First-principles data

Q: What does GGA-PBEsol give for FePd [#166] ((0001)-plane biaxial strain: -2%)?
A: The lattice constant a is 2.626 Å, the lattice constant c is 13.06 Å, the density is 10.37 g/cm³, the mean distance to the nearest neighbour is 2.626 Å, the shortest distance from Pd to its first shell of neighbours is 2.626 Å and the longest distance from Pd to its first shell of neighbours is 2.653 Å.

Q: What does GGA-PBE give for CuGaSSe [#156] ((11-20)-plane biaxial strain: -0.5%)?
A: The lattice constant a is 3.928 Å, the lattice constant c is 6.380 Å, the density is 4.734 g/cm³, the mean distance to the nearest neighbour is 2.350 Å, the shortest distance from Ga to its first shell of neighbours is 2.381 Å and the longest distance from Ga to its first shell of neighbours is 2.473 Å.

Q: What does GGA-PBE give for a freestanding sheet of YCl3?
A: The lattice constant a is 6.963 Å, the mean distance to the nearest neighbour is 2.656 Å, the height between the outermost atoms is 2.997 Å, the shortest distance from Cl to its first shell of neighbours is 2.656 Å and the longest distance from Cl to its first shell of neighbours is 2.656 Å.

Task: estimate the PBE+U result for RbKNi2F6 [P4/mmm].
Answer: lattice constant a 5.793 Å and lattice constant c 4.092 Å